DFT results

* Nb2O2Cl3F (C2): r2SCAN+rVV10 volume 19 Å³ per atom
* trigonal Zr2NBr2 (No. 164): r2SCAN+rVV10 volume 20 Å³ per atom